Computed values

When a surface Hf atom (bonded to 6 O, and to N of the adsorbate; 1.1 Å below the adsorbate-free surface's top heavy atom; one of 2 alike) beside the adsorbed product of the step Hf(NMe2)3* → Hf(NMe2)2* + NMe2* (earlier: Hf(NMe2)4 dissociates at its bond to NMe2) on bare m-HfO2(-111) surface (0.76 nm⁻² coverage) is calculated with r²SCAN on r²SCAN+rVV10 geometries (remark: the product may have lower forms), the Q_Bader of Hf (ground state) is 2.62 e, the Bader atomic charge q(Hf) in the core-hole final state, hole charge counted is 2.74 e and the full span of initial-state Hf 4f7/2 XPS shifts within the set of like atoms (highest − lowest) is 0.12 eV.